crystal & case & theory & remark & result \\
\hline
amorphous GaZnO_x (Ga/Zn = 5/1) & Ga atom (bonded to 5 O; 2.53 Å from the defect) at interstitial H (charge +1; as a hydroxyl; nearest metals Ga at 2.4 Å, Ga at 2.5 Å, Ga at 2.9 Å, Ga at 3.0 Å and Ga at 3.0 Å) & LAK on r2SCAN geometries & such values missed their lab check; a learned potential made the glass & ⁷¹Ga quadrupolar coupling constant C_Q -12.8 MHz \\
non-crystalline In–Ga–Zn oxide with [In]:[Ga]:[Zn] = 1:4:1 & Ga atom (bonded to 4 O; 3.21 Å from the defect) at interstitial H (charge -1; as a hydroxyl; nearest metals Zn at 2.4 Å, Ga at 2.5 Å, In at 2.6 Å, Zn at 2.7 Å and Zn at 2.7 Å) & r2SCAN & such values missed their lab check; a learned potential made the glass; it may ionize in a larger cell; metals trap two of the electrons, and in HSE06 such forms are almost never as stable as charge +1; the sign means little, as η is near 1 & ⁷¹Ga quadrupolar coupling constant C_Q -13.2 MHz; EFG tensor asymmetry 1 \\
amorphous InGaO_x (In/Ga = 1/5) & Ga atom (bonded to 5 O; 2.32 Å from the defect) at an O vacancy (charge +2; the missing O was bonded to 4 Ga; nearest metals Ga at 2.2 Å, Ga at 2.3 Å, Ga at 3.1 Å, Ga at 3.1 Å and Ga at 3.1 Å) & r2SCAN & such values missed their lab check; a learned potential made the glass; includes a lasting rearrangement of the glass & ⁷¹Ga quadrupolar coupling constant C_Q -20.2 MHz; EFG tensor asymmetry 0.31 \\
amorphous GaZnO_x (Ga/Zn = 2/1) & Ga atom (bonded to 5 O; 2.49 Å from the defect) at interstitial H (charge -1; as H on metal; nearest metals Ga at 1.5 Å, Zn at 2.4 Å, Ga at 2.5 Å, Ga at 2.9 Å and Ga at 3.3 Å) & HSE06 on r2SCAN geometries & such values missed their lab check; a learned potential made the glass; usually not the lowest form at this charge & ⁷¹Ga quadrupolar coupling constant C_Q 22.4 MHz \\
amorphous InGaO_x (In/Ga = 1/2) & Ga atom (bonded to 4 O; 3.54 Å from the defect) at interstitial H (charge -1; as a hydroxyl; nearest metals Ga at 2.5 Å, Ga at 2.6 Å, In at 2.9 Å, In at 3.1 Å and Ga at 3.3 Å) & LAK on r2SCAN geometries & such values missed their lab check; a learned potential made the glass; it may ionize in a larger cell; metals trap two of the electrons, and in HSE06 such forms are almost never as stable as charge +1 & ⁷¹Ga quadrupolar coupling constant C_Q 14.2 MHz \\
non-crystalline Ga$_2$O$_3$ & Ga atom (bonded to 4 O; 3.35 Å from the defect) at an O vacancy (charge 0; the missing O was bonded to 3 Ga; nearest metals Ga at 1.4 Å, Ga at 1.5 Å, Ga at 2.8 Å, Ga at 3.2 Å and Ga at 3.3 Å) & LAK on r2SCAN geometries & such values missed their lab check; a learned potential made the glass & ⁷¹Ga quadrupolar coupling constant C_Q 16.6 MHz \\
non-crystalline In–Ga–Zn oxide with [In]:[Ga]:[Zn] = 1:3:6 & Ga atom (bonded to 4 O; 3.66 Å from the defect) at an O vacancy holding one H (charge -1; as H on metal; the missing O was bonded to 1 Ga and 3 Zn; nearest metals Zn at 1.7 Å, Ga at 1.8 Å, Zn at 2.1 Å, Zn at 2.1 Å and Ga at 3.4 Å) & LAK on r2SCAN geometries & such values missed their lab check; a learned potential made the glass; it may ionize in a larger cell; metals trap two of the electrons, and in HSE06 such forms are almost never as stable as charge +1 & ⁷¹Ga quadrupolar coupling constant C_Q 19.6 MHz \\
non-crystalline In–Ga–Zn oxide with [In]:[Ga]:[Zn] = 2:3:1 & Ga atom (bonded to 4 O at 1.84 to 1.90 Å) (the lower in coupling of 2 such), defect-free, melt-quenched sample 6 & r2SCAN & such values missed their lab check; a learned potential made the glass & ⁷¹Ga quadrupolar coupling constant C_Q 8.7 MHz; EFG tensor asymmetry 0.33 \\
amorphous In-Ga-Zn oxide (In:Ga:Zn = 1:2:1) & Ga atom (with a share of the trapped electrons; neighbours O at 1.86, 1.87 and 1.92 Å; nearest metal In at 2.64 Å; 1.7 Å from the defect) at an O vacancy (charge 0; the missing O was bonded to 1 In, 1 Ga and 1 Zn; nearest metals In at 1.3 Å, Ga at 1.7 Å, Zn at 3.2 Å, In at 3.4 Å and Zn at 3.5 Å) & r2SCAN & such values missed their lab check; a learned potential made the glass; includes a lasting rearrangement of the glass & ⁷¹Ga quadrupolar coupling constant C_Q -13.5 MHz; EFG tensor asymmetry 0.76 \\
non-crystalline In–Ga–Zn oxide with [In]:[Ga]:[Zn] = 1:1:4 & Ga atom (bonded to 4 O; 3.46 Å from the defect) at an O vacancy (charge +2; the missing O was bonded to 1 In and 3 Zn; nearest metals Zn at 1.8 Å, Zn at 2.0 Å, Zn at 2.2 Å, In at 2.4 Å and Ga at 3.5 Å) & HSE06 on r2SCAN geometries & such values missed their lab check; a learned potential made the glass & ⁷¹Ga quadrupolar coupling constant C_Q 10.1 MHz \\
amorphous GaZnO_x (Ga/Zn = 1/2) & Ga atom (bonded to 4 O; 3.79 Å from the defect) at interstitial H (charge +1; as a hydroxyl; nearest metals Zn at 2.3 Å, Zn at 2.4 Å, Ga at 2.5 Å, Zn at 2.8 Å and Zn at 3.0 Å) & HSE06 on r2SCAN geometries & such values missed their lab check; a learned potential made the glass & ⁷¹Ga quadrupolar coupling constant C_Q 23.6 MHz \\
amorphous In-Ga oxide (In:Ga = 1:1) & Ga atom (bonded to 4 O at 1.84 to 1.94 Å), defect-free, quenched sample 7 & r2SCAN & such values missed their lab check; a learned potential made the glass; the sign means little, as η is near 1 & ⁷¹Ga quadrupolar coupling constant C_Q 22.2 MHz; EFG tensor asymmetry 0.96 \\
non-crystalline In–Ga–Zn oxide with [In]:[Ga]:[Zn] = 3:2:1 & Ga atom (neighbours O at 1.82, 1.84, 1.88 and 1.88 Å; nearest metal In at 3.26 Å; 2.66 Å from the defect) at interstitial H (charge +1; as a hydroxyl; nearest metals Ga at 2.3 Å, Zn at 2.5 Å, Ga at 2.7 Å, In at 2.7 Å and Ga at 3.0 Å) & LAK on r2SCAN geometries & such values missed their lab check; a learned potential made the glass & ⁷¹Ga quadrupolar coupling constant C_Q 16.0 MHz; EFG tensor asymmetry 0.61 \\